First-principles data

Within r2SCAN on HSE06 geometries, a Mg–vacancy defect pair (Mg_In–V_P) in indium phosphide (InP) (charge +1, spin 1/2, about C3v symmetry, nucleus: In with 4 P at 2.55 to 2.59 Å, 4.02 Å from the atom with the most spin, mean of 6 alike) (remark: this charge is never the stable one; the isotropic part lacks core polarization; in a test radical the isotropic part was over 25% off the all-electron value) is found to have an isotropic hyperfine coupling constant a_iso for ¹¹⁵In of 40.6 MHz and an axial component of the ¹¹⁵In hyperfine tensor, (A∥ − a_iso)/2 of 2.66 MHz.